First-principles data

clean (110) surface of tungsten, C atom (in C5H4; bonded to 2 C, and to 2 W of the surface) of the adsorbed product of the step C5H5* → C5H4* + H* (earlier: Cp is adsorbed alone), coverage 0.88 per nm² by r²SCAN+rVV10 (remark: the product may have lower forms) -> smallest bonded C–C distance 1.44 Å, upper end of the C–C bond-length range 1.45 Å, shortest C–W bond length to the surface 2.17 Å, maximum bond length r_max(C–W_surf) 2.37 Å, vertical offset Δz from the highest non-H atom of the pre-adsorption surface 1.8 Å